Mn2Pt10AsP [I4/mmm], spins alternating (101) planes
functional: HISS
average DOS within approximately ±0.4 eV of the Fermi level: 0.297 states/eV per atom
max. atomic spin moment ms: 4.569 Bohr magnetons
energy relative to the FM-initialized state: 42.40 meV per Mn atom

NbPb2 [Fddd]
functional: GGA-PBEsol
average DOS within approximately ±0.4 eV of the Fermi level: 0.564 states/eV per atom